First-principles data

We ran DD-r2SCAN + one-dimensional multiphonon theory with HSE06 coupling on S on N's site next to interstitial H in wurtzite GaN [P63mc] (net spin 0 μB at charge +2 and 1 μB at charge +1) (remark: one charge is never the lowest (negative U); the pair isn't bound at some charges; from an extrapolated curve; near or past the s-wave limit, so it only shows fast capture; such values missed their lab check badly, and real capture can be far faster) and found that its direct multiphonon capture cross-section at 300 K (electron capture at charge +2) is 1.2e-12 cm².
We ran HSE06 + one-dimensional multiphonon theory on the C-Te pair (C_i–Te_Si) in diamond cubic Si [Fd-3m] (net spin 1 μB at charge +1 and 0 μB at charge 0) (remark: from an extrapolated curve; other routes probably dominate; such values missed their lab check badly, and real capture can be far faster) and found that its direct multiphonon capture cross-section at 300 K (hole capture at charge 0) is 9.3e-21 cm², its direct multiphonon capture cross-section at 150 K (hole capture at charge 0) is 2.5e-22 cm², its direct multiphonon capture cross-section at 450 K (hole capture at charge 0) is 1.4e-19 cm², its direct multiphonon capture coefficient at 300 K (hole capture at charge 0) is 1.4e-13 cm³/s and its activation energy of the capture cross-section near 300 K (hole capture at charge 0) is 0.17 eV.
When the H-vacancy pair (H_i–V_N) in β-Si3N4 [P63/m] (on the N site with 3 Si neighbours at a mean 1.74 Å, net spin 0 μB at charge 0 and 1 μB at charge -1, in a metastable form at charge 0) is calculated with r2SCAN + one-dimensional multiphonon theory with HSE06 coupling (remark: one charge is never the lowest (negative U); from an extrapolated curve; depends on where the coupling is taken; such values missed their lab check badly, and real capture can be far faster), the direct multiphonon capture cross-section at 300 K (electron capture at charge 0) is 1.8e-15 cm².
We ran HSE06 + one-dimensional multiphonon theory on the Ti-Mg pair (Ti_Hf–Mg_Hf) in monoclinic HfO2 (net spin 0 μB at charge -2 and 1 μB at charge -3) (remark: the pair isn't bound at some charges; such values missed their lab check badly, and real capture can be far faster) and found that its direct multiphonon capture cross-section at 300 K (electron capture at charge -2) is 2.2e-19 cm², its direct multiphonon capture cross-section at 150 K (electron capture at charge -2) is 1.5e-20 cm², its direct multiphonon capture cross-section at 450 K (electron capture at charge -2) is 7.4e-19 cm², its direct multiphonon capture coefficient at 300 K (electron capture at charge -2) is 2e-12 cm³/s and its activation energy of the capture cross-section near 300 K (electron capture at charge -2) is 0.09 eV.
We ran HISS + one-dimensional multiphonon theory with HSE06 coupling on a Cr-for-Al substitution (Cr_Al) in wurtzite AlN [P63mc] (net spin 1 μB at charge +2 and 2 μB at charge +1) (remark: depends on where the coupling is taken; such values missed their lab check badly, and real capture can be far faster) and found that its direct multiphonon capture cross-section at 300 K (hole capture at charge +1) is 2.2e-23 cm².
When the H-Ga pair (H_i–Ga_Al) in sapphire (Al2O3) (net spin 0 μB at charge +1 and 1 μB at charge 0, in a metastable form at charge 0) is calculated with r2SCAN + one-dimensional multiphonon theory with HSE06 coupling (remark: one charge is never the lowest (negative U); from an extrapolated curve; near or past the s-wave limit, so it only shows fast capture; such values missed their lab check badly, and real capture can be far faster), the direct multiphonon capture cross-section at 300 K (electron capture at charge +1) is 4.7e-13 cm².
When the H-As pair (H_i–As_Si) in 4H-SiC (on the quasi-cubic site of Si, net spin 1 μB at charge +1 and 0 μB at charge 0, in a metastable form at charge 0) is calculated with HSE06 + one-dimensional multiphonon theory (remark: one charge is never the lowest (negative U); other routes probably dominate; such values missed their lab check badly, and real capture can be far faster), the direct multiphonon capture cross-section at 300 K (electron capture at charge +1) is 7.1e-19 cm², the direct multiphonon capture cross-section at 150 K (electron capture at charge +1) is 5.1e-19 cm², the direct multiphonon capture cross-section at 450 K (electron capture at charge +1) is 1.7e-18 cm², the direct multiphonon capture coefficient at 300 K (electron capture at charge +1) is 1.4e-11 cm³/s and the activation energy of the capture cross-section near 300 K (electron capture at charge +1) is 0.04 eV.
When the H-Ta pair (H_i–Ta_Hf) in ZrHfO4 [Pc] (net spin 1 μB at charge -1 and 0 μB at charge -2, in a metastable form at charge -2) is calculated with r2SCAN + one-dimensional multiphonon theory with HSE06 coupling (remark: such values missed their lab check badly, and real capture can be far faster), the direct multiphonon capture cross-section at 300 K (electron capture at charge -1) is 1.8e-19 cm².
We ran DD-r2SCAN + one-dimensional multiphonon theory with HSE06 coupling on Ti on In's site next to a vacancy of In in bixbyite In2O3 [Ia-3] (on the In site with 6 O neighbours at a mean 2.18 Å and the In site with 6 O neighbours at a mean 2.19 Å, net spin 1 μB at charge -1 and 0 μB at charge -2, in a metastable form at charge -1) (remark: one charge is never the lowest (negative U); such values missed their lab check badly, and real capture can be far faster) and found that its direct multiphonon capture cross-section at 300 K (electron capture at charge -1) is 1.7e-17 cm².
We ran r2SCAN + one-dimensional multiphonon theory with HSE06 coupling on a S-for-O substitution (S_O) in monoclinic Ga2O3 (on the O site with 3 Ga neighbours at a mean 1.91 Å, net spin 0 μB at charge +2 and 1 μB at charge +1) (remark: one charge is never the lowest (negative U); one vibration describes it poorly; from an extrapolated curve; other routes probably dominate; such values missed their lab check badly, and real capture can be far faster) and found that its direct multiphonon capture cross-section at 300 K (electron capture at charge +2) is 1e-14 cm².
When the vacancy-Mg pair (V_O–Mg_Zn) in wurtzite ZnO [P63mc] (net spin 0 μB at charge +2 and 1 μB at charge +1) is calculated with HSE06 + one-dimensional multiphonon theory (remark: one charge is never the lowest (negative U); the pair isn't bound at some charges; from an extrapolated curve; near or past the s-wave limit, so it only shows fast capture; such values missed their lab check badly, and real capture can be far faster), the direct multiphonon capture cross-section at 300 K (electron capture at charge +2) is 6.4e-13 cm², the direct multiphonon capture cross-section at 150 K (electron capture at charge +2) is 2.2e-13 cm², the direct multiphonon capture cross-section at 450 K (electron capture at charge +2) is 8.6e-13 cm², the direct multiphonon capture coefficient at 300 K (electron capture at charge +2) is 1.5e-05 cm³/s and the activation energy of the capture cross-section near 300 K (electron capture at charge +2) is 0.03 eV.
We ran HISS + one-dimensional multiphonon theory with HSE06 coupling on a Ni-for-Sn substitution (Ni_Sn) in rutile SnO2 [P42/mnm] (net spin 0 μB at charge 0 and 1 μB at charge -1, in a metastable form at charge -1) (remark: a lower electronic state was found; other routes probably dominate; depends on where the coupling is taken; such values missed their lab check badly, and real capture can be far faster) and found that its direct multiphonon capture cross-section at 300 K (hole capture at charge -1) is 7.8e-20 cm².